First-principles data

Q: What does r²SCAN give for Co5O8 (F-43m, cubic)?
A: The net magnetic moment is 0.38 μB/atom.

Q: What does PBEsol give for ScNbMnFe (F-43m)?
A: The net magnetic moment is 0.11 μB/atom.

Task: estimate the r²SCAN+D3(BJ) result for BrCa2FeO3 (P4/nmm, tetragonal) (remark: not the ground state).
Answer: net magnetic moment 0.67 μB/atom

Q: What does HSEsol give for Yb2NiPdSb2 (P-4m2) (on the lattice of Yb2PdPtSb2)?
A: The net magnetic moment is 0.14 μB/atom.